EuPt₂Si₂(103) (I4/mmm) was studied in DFT-r2SCAN, where its γ_surf equals 1.08 J m-2. Within DFT-r2SCAN, rock-salt cerium(III) nitride (treated as non-magnetic) is found to have a ΔHf of -1.68 eV atom⁻¹. Measurements on CeN (Fm-3m) find a formation enthalpy of -78.2 kcal/mol (298 K). Within DFT-r2SCAN, Re₇Os(110) (Fm-3m) is found to have a γ_surf of 3.26 J m-2. SrMgTe2 (P-3m1) was studied in r2SCAN+rVV10, where its calculated minimum vertical gap between the valence and conduction bands equals 2.61 eV. The (2-1-16) surface of NiAl2GeO6 (R3) was studied in r2SCAN+U, where its γ_surf equals 1.82 J m-2. AlTaN₂ (P6₃/mmc) was studied in r2SCANh, where its calculated Eg equals 1.70 eV. Within DFT-HSE06, Tl4MnRu3O14 (R-3m) is found to have a calculated minimum vertical gap between the valence and conduction bands of 1.07 eV. Ga₃O₄F (Pnnm) was studied in DFT-r2SCAN, where its ΔHf equals -2.09 eV atom⁻¹.